Simulation summary

At the r2SCAN level, BaLaMgSbO6 (space group F-43m) shows an electric field gradient Vzz at Ba of 0.00 ×10²¹ V/m², an electric field gradient Vzz at La of 0.00 ×10²¹ V/m², an electric field gradient Vzz at Mg of 0.00 ×10²¹ V/m², an electric field gradient Vzz at Sb of 0.00 ×10²¹ V/m², an electric field gradient Vzz at O of 6.07 ×10²¹ V/m² and a quadrupole asymmetry parameter for oxygen of 0.90.